Simulation summary

crystal  space group  case  method  closest palladium–selenium distance, charge state 0 [angstrom]  off-center displacement of Pd (charge state 0) [angstrom]  closest palladium–germanium distance, charge state -1 [angstrom]  off-center displacement of Pd (charge state -1) [angstrom]  closest palladium–germanium distance, charge state -2 [angstrom]  off-center displacement of Pd (charge state -2) [angstrom]
alpha-GeSe  No. 62  substitutional Pd impurity at the Ge site (Pd_Ge)  DD-RSH-CAM  2.47  1.43  2.52  1.42  2.52  1.19